First-principles data

compound, space group, case, theory, remark, surface energy per unit area [J/m2]
Ga3Al2As3Sb2, Cm, "(010) surface, 6.2 Å film", PET-MAD-S 1.6 (machine-learned potential), -, 0.7
tetragonal Ni3Fe(110) slab, P4/mmm, d_slab = 7.0 Å, optB86b-vdW, doubtful: it includes the strain energy of another functional's geometry, 2.6
tetragonal Hf3Al2(100) slab, P42/mnm, d_slab = 7.5 Å, HISS, doubtful: it includes the strain energy of another functional's geometry, 2.2
tetragonal In2GaTe3(100) slab, I4/mmm, d_slab = 8.6 Å, SCAN+rVV10, doubtful: it includes the strain energy of another functional's geometry, 0.3
orthorhombic BiInSe3(010) slab, Pnma, d_slab = 6.1 Å, PBEsol, -, 0.4
SrNiAl2, Cmcm, "(001) surface, 10.7 Å film", HISS, doubtful: it includes the strain energy of another functional's geometry, 1.3
wurtzite BP, P63mc, "(10-10) surface, 16.5 Å film", LDA, doubtful: it includes the strain energy of another functional's geometry, 1.8
monoclinic Ba2ThAg2Se5(100) slab, C2/m, d_slab = 12.7 Å, r2SCAN, -, 0.5
tetragonal BeZn3Te4(100) slab, I-42m, d_slab = 14.9 Å, HISS, doubtful: it includes the strain energy of another functional's geometry, 0.9
orthorhombic Sr3ZnIn(001) slab, Cmcm, d_slab = 11.3 Å, PET-OMat-S (machine-learned potential), -, 0.4
tetragonal Ca2Sc2Sb2P(100) slab, I4/mmm, d_slab = 7.2 Å, r2SCAN, -, 0.7
hexagonal Hf3Ir2CuAl3(10-10) slab, P-62m, d_slab = 12.4 Å, PET-OMat-S (machine-learned potential), -, 2.0